First-principles data

WRu3 (Cmmm), keeping the WMo3 lattice by PBEsol → theoretical band gap 0.0 eV
Li3Ga (Fm-3m), -3.6% (110) biaxial strain by PET-OMat-S (machine-learned potential) → E_strained − E_unstrained 9.179 meV per atom, avg. in-plane stress (+ = tension) -2.771 GPa
CN (Pnnm), uniaxially strained by +1% along [010], zero transverse strain by MACE-MPA-0+D3(BJ) (machine-learned potential) → lowest Γ-point phonon frequency excluding acoustic modes (imaginary reported as negative) 284.3 1/cm
PbHgSe2 (P3m1) by PBEsol → V/N 33 A^3/atom
SnGeSTe (Pm), +1% biaxial strain in the (100) plane by optB86b-vdW → V/N 28 A^3/atom
SrCaNb2N2O4 (I4mm) by r²SCAN → formation energy -2.5 eV per atom
wurtzite zinc sulfide (P6_3mc), uniaxial strain ε = -1.5% along [1-100] by r²SCAN → theoretical minimum direct energy gap 2.746 eV; vs experimental value: unstrained ZnS (2H, P63mc): band gap = 3.91 eV (2 K, gap at Gamma)
ScAlN2 (R3m), uniaxial strain ε = +2% along [0001] by PET-MAD-S 1.6 (machine-learned potential) → E_strained − E_unstrained 4.535 meV per atom, applied uniaxial stress (σ > 0 for tension) 6.024 GPa